PBE+D3(BJ) run on SnZrSe2S2 (No. 10), nanosheet, layer count 2 finished: mean distance to the nearest neighbour = 2.582 Å, height between the outermost atoms = 9.001 Å, mean spacing of the layers = 5.840 Å
PBEsol run on tetragonal diiron boride (101) surface, 6.4 Å slab finished: mean distance to the nearest neighbour = 2.056 Å, distance between the film's outermost nuclei = 5.246 Å, shortest distance between two atoms = 1.968 Å
PBEsol run on SnPbTe2 (11-20) surface (No. 166), 9.0 Å slab finished: mean distance to the nearest neighbour = 2.983 Å, distance between the film's outermost nuclei = 6.953 Å, shortest distance between two atoms = 2.957 Å
PBEsol run on NbMn (Cmmm), (010) surface, 6.7 Å film finished: mean distance to the nearest neighbour = 2.547 Å, distance between the film's outermost nuclei = 4.730 Å, shortest distance between two atoms = 2.516 Å
PBEsol run on Si2CGe (11-20) surface (No. 156), 5.1 Å slab finished: mean distance to the nearest neighbour = 1.989 Å, distance between the film's outermost nuclei = 4.587 Å, shortest distance between two atoms = 1.794 Å
PBEsol run on BN, (110) film, about 8 Å thick, with Al for the outermost B finished: mean distance to the nearest neighbour = 1.597 Å, height between the outermost atoms = 6.930 Å, distance from a replaced site to the nearest atom of the rest of the film = 1.805 Å
PBEsol run on alpha-iron (110) surface, 17.7 Å slab finished: mean distance to the nearest neighbour = 2.419 Å, distance between the film's outermost nuclei = 15.81 Å, shortest distance between two atoms = 2.418 Å
PBEsol run on PtAl, (110) film, about 13 Å thick, with Mn for the outermost Al finished: mean distance to the nearest neighbour = 2.583 Å, height between the outermost atoms = 11.09 Å, distance from a replaced site to the nearest atom of the rest of the film = 2.664 Å
LDA run on rammelsbergite (NiAs2) (Pnnm), (100) surface, 9.3 Å film finished: mean distance to the nearest neighbour = 2.261 Å, distance between the film's outermost nuclei = 8.764 Å, shortest distance between two atoms = 2.218 Å
PBE run on NiAg (P-6m2), (11-20) surface, 9.6 Å film finished: mean distance to the nearest neighbour = 2.513 Å, distance between the film's outermost nuclei = 8.635 Å, shortest distance between two atoms = 2.331 Å
PBE+D3(BJ) run on ε-gallium(II) telluride, nanosheet, 1 monolayer finished: mean distance to the nearest neighbour = 2.565 Å, height between the outermost atoms = 5.019 Å, lattice constant a = 4.075 Å
PBE run on MgO (magnesia), (110) surface plane, 22.5 Å slab finished: mean distance to the nearest neighbour = 2.096 Å, distance between the film's outermost nuclei = 20.97 Å, shortest distance between two atoms = 2.019 Å
PBE run on PdTe (palladium monotelluride), thin film exposing the (11-20) face, thickness ≈ 10 Å, Pt substituted for the outermost Pd finished: mean distance to the nearest neighbour = 2.728 Å, height between the outermost atoms = 8.595 Å, distance from a replaced site to the nearest atom of the rest of the film = 2.680 Å
PBEsol run on rock-salt HfC (Fm-3m), (001) surface, 13.8 Å film finished: mean distance to the nearest neighbour = 2.257 Å, distance between the film's outermost nuclei = 11.53 Å, shortest distance between two atoms = 2.202 Å
LDA run on PbTe (lead(II) telluride) (No. 225), (110) surface plane, 18.1 Å slab finished: mean distance to the nearest neighbour = 3.059 Å, distance between the film's outermost nuclei = 16.00 Å, shortest distance between two atoms = 3.019 Å
PBE run on AlScSb2 (11-20) surface (No. 160), 6.7 Å slab (remark: doubtful: the cell's symmetry or starting geometry may have kept it from a lower structure) finished: mean distance to the nearest neighbour = 2.721 Å, distance between the film's outermost nuclei = 4.934 Å, shortest distance between two atoms = 2.660 Å
PBEsol run on wurtzite cadmium(II) oxide (11-20) surface, 5.5 Å slab finished: mean distance to the nearest neighbour = 2.125 Å, distance between the film's outermost nuclei = 3.679 Å, shortest distance between two atoms = 2.097 Å
PBEsol run on MoHfSi (001) surface (No. 62), 4.1 Å slab finished: mean distance to the nearest neighbour = 2.578 Å, distance between the film's outermost nuclei = 2.378 Å, shortest distance between two atoms = 2.497 Å
PBEsol run on BiSbSe3 (010) surface (No. 9), 7.5 Å slab finished: mean distance to the nearest neighbour = 2.650 Å, distance between the film's outermost nuclei = 7.422 Å, shortest distance between two atoms = 2.598 Å
r2SCAN run on SnNaP (11-20) surface (No. 186), 5.9 Å slab finished: mean distance to the nearest neighbour = 2.633 Å, distance between the film's outermost nuclei = 4.365 Å, shortest distance between two atoms = 2.441 Å
r2SCAN run on Al5PAs3Sb (Cm), (010) surface, 6.1 Å film finished: mean distance to the nearest neighbour = 2.424 Å, distance between the film's outermost nuclei = 4.840 Å, shortest distance between two atoms = 2.318 Å
PBEsol run on HfZrV2S3Se5, sheet finished: mean distance to the nearest neighbour = 2.472 Å, height between the outermost atoms = 3.300 Å, lattice constant a = 3.453 Å, lattice constant b = 12.00 Å, mean distance from Hf to its 6 nearest neighbours = 2.567 Å, mean distance from Zr to its 6 nearest neighbours = 2.571 Å
PBEsol run on 2H-gallium(III) phosphide (11-20) surface, 3.8 Å slab finished: mean distance to the nearest neighbour = 2.282 Å, distance between the film's outermost nuclei = 2.285 Å, shortest distance between two atoms = 2.282 Å
PBEsol run on CaCl2 (calcium chloride) (No. 225), (110) surface plane, 9.4 Å slab finished: mean distance to the nearest neighbour = 2.729 Å, distance between the film's outermost nuclei = 7.261 Å, shortest distance between two atoms = 2.679 Å
PBE run on PdAu (R-3m), (11-20) surface, 10.1 Å film finished: mean distance to the nearest neighbour = 2.793 Å, distance between the film's outermost nuclei = 8.546 Å, shortest distance between two atoms = 2.748 Å
LDA run on InCuAuCo (110) surface (No. 216), 4.3 Å slab finished: mean distance to the nearest neighbour = 2.537 Å, distance between the film's outermost nuclei = 2.825 Å, shortest distance between two atoms = 2.486 Å
PBE run on HfSnO4 (C2/m), (110) surface, 11.3 Å film finished: mean distance to the nearest neighbour = 2.029 Å, distance between the film's outermost nuclei = 9.983 Å, shortest distance between two atoms = 1.944 Å
PBEsol run on GaInSc2N4 (110) surface (No. 123), 4.5 Å slab finished: mean distance to the nearest neighbour = 2.124 Å, distance between the film's outermost nuclei = 2.338 Å, shortest distance between two atoms = 2.029 Å
r2SCAN run on TiIrSi2 (P21/m), (001) surface, 6.0 Å film finished: mean distance to the nearest neighbour = 2.392 Å, distance between the film's outermost nuclei = 5.281 Å, shortest distance between two atoms = 2.348 Å
PBEsol run on MoW2Si6 (110) surface (No. 139), 4.5 Å slab finished: mean distance to the nearest neighbour = 2.521 Å, distance between the film's outermost nuclei = 2.602 Å, shortest distance between two atoms = 2.500 Å
PBEsol run on WPbS4 (001) surface (No. 88), 11.6 Å slab finished: mean distance to the nearest neighbour = 2.312 Å, distance between the film's outermost nuclei = 10.26 Å, shortest distance between two atoms = 2.185 Å
PBE run on NbZr2N3 (10-10) surface (No. 164), 5.6 Å slab finished: mean distance to the nearest neighbour = 2.089 Å, distance between the film's outermost nuclei = 4.344 Å, shortest distance between two atoms = 1.957 Å